Simulation summary

silicon vacancy near the interface of SiO2 with the two polar faces of 4H-SiC in model 3, Si-face (0001) 4H-SiC/SiO2 interface 1, 0.6 Å into the 4H-SiC, 3C+1O coordination
functional: HSE06
remark: one site in one model; this method missed its lab check
isotropic C-13 hyperfine coupling of the atom with the most spin (charge state -3): 134.9 MHz